Calculated properties

## Pa₃ThY₃Ge₂Si₁₁ (Pm)
DFT-r2SCAN results
heat of formation: -0.6 eV/atom

## Li2Mg2Sb2H (P-42m), no spin
r²SCAN+rVV10 results
heat of formation: -0.6 eV/atom

## Zr₆Sc₄KC₉F₂ (R3̄m)
r²SCAN+rVV10 results
heat of formation: -1.3 eV/atom

## FeCu₂S₃ (Imm2)
DFT-r2SCAN results
heat of formation: -0.4 eV/atom

## TiTlLi₂CsO₄ (Ima2)
r²SCAN+rVV10 results
heat of formation: -2.2 eV/atom

## Ti₄In₂N₅ (R3̄m)
DFT-r2SCAN results
heat of formation: -1.4 eV/atom

## ReMnSbO₇ (P3̄)
r²SCAN+U+rVV10 results
heat of formation: -1.8 eV/atom

## Al₂CuAgO₄ (R3̄m)
r²SCAN+rVV10 results
heat of formation: -2.3 eV/atom